DFT results

## NbRuNiAl (P4mm, No. 99)
GGA-PBEsol results
formation energy: -0.4 eV per atom

## HgCdSn2Se4 (C2/m, No. 12)
r²SCAN results
formation energy: -0.4 eV per atom

## In3Pb (Pm-3m, No. 221)
PET-OMat-S (machine-learned potential) results
formation energy: 0.0 eV per atom

## In2MnHgF6 (Fm-3m)
OFR2 results
remark: doubtful: it includes the strain energy of another functional's geometry
formation energy: -1.8 eV per atom

## LiCuSe (F-43m)
PET-OMat-S (machine-learned potential) results
formation energy: -0.7 eV per atom

## HfZrMoIr (P4mm, No. 99)
HSE06 results
formation energy: -0.6 eV per atom

## La2CdCuSi2 (P-6m2, No. 187)
SCAN results
formation energy: -0.6 eV per atom

## Ba2SrMgO (P4/mmm, No. 123)
SevenNet-0 (machine-learned potential) results
formation energy: -1.1 eV per atom

## Al3InS4Se2 (Cm, No. 8)
r²SCAN+D4 results
remark: doubtful: it includes the strain energy of another functional's geometry
formation energy: -1.1 eV per atom

## NaLiSn2F6 (R3)
r²SCAN results
remark: doubtful
formation energy: -2.7 eV per atom

## MgYAu2Zn2 (P-3m1, No. 164)
PET-OMAD-S (machine-learned potential) results
formation energy: -0.6 eV per atom

## CdHg2Zn2Se5 (I-4m2, No. 119)
vdW-DF2 results
remark: doubtful: it includes the strain energy of another functional's geometry
formation energy: -0.3 eV per atom